Simulation summary

Calculations on CdZn6Te7 in R3m with DD-r2SCANH yield a theoretical band gap of 2.2 eV.
With DFT-r2SCAN, we obtain for Nb3Ir in Pm-3n, cubic (biaxially strained by +0.5% in the (001) plane) a density of 11.37 g/cm³, a mean distance to the nearest neighbour of 2.655 Å, a shortest distance from Nb to its first shell of neighbours of 2.568 Å, a longest distance from Nb to its first shell of neighbours of 3.166 Å and a strain normal to the (001) plane of -0.273 %. In the lab, unstrained Nb3Ir (Pm-3n) shows a density of 11.52 g/cm³.
Calculations on YNb2B6 in P6/mmm, hexagonal with r2SCAN+rVV10 yield a volume of 10 Å³ per atom.
With DFT-HSE06, we obtain for MoW3 in Immm (+1% biaxial strain in the (010) plane) (remark: without LO-TO splitting) a highest zone-center phonon of 262 cm⁻¹.
With DFT-PBEsol, we obtain for ordered LaTe0.5S0.5 in R-3m, rhombohedral (remark: without LO-TO splitting) a highest zone-center phonon of 274 cm⁻¹.
Calculations on K2Ba2BiSb in P-4m2, tetragonal (biaxially strained by -1.5% in the (100) plane) with rev-vdW-DF2 yield a theoretical smallest direct gap of 0.891 eV.
With DFT-r2SCAN, we obtain for MgZnCdGe3As6 in P1, triclinic a mean distance from Cd to its 4 nearest neighbours of 2.596 Å.
With rigid-ion Morse (force field), we obtain for MgZn2O3 in I4/mmm (+0.75% biaxial strain in the (001) plane) a volume of 9 Å³ per atom.
With PET-OMat-S (machine-learned potential), we obtain for ordered In0.25Al0.75Sb0.25As0.75 in P3m1, trigonal (biaxially strained by -3% in the (10-10) plane) a lowest optical phonon at the zone centre (negative if imaginary) of 30.99 cm⁻¹.
With PET-OMat-S (machine-learned potential), we obtain for ordered CdS0.25Se0.75 in R3m, rhombohedral (biaxially strained by +2% in the (0001) plane) a volume of 30 Å³ per atom.
Calculations on AgCuZn4 in C2/m, monoclinic with DFT-PBEsol yield a bulk modulus of 115 GPa.
With PET-OMAD-S (machine-learned potential), we obtain for Ti6As in P-31m a shear modulus (Hill average) of 31.39 GPa, a Young's modulus (Hill average) of 85.34 GPa, an elastic constant C11 of 172.2 GPa, an elastic constant C12 of 74.25 GPa, an elastic constant C13 of 63.35 GPa and an elastic constant C33 of 164.0 GPa.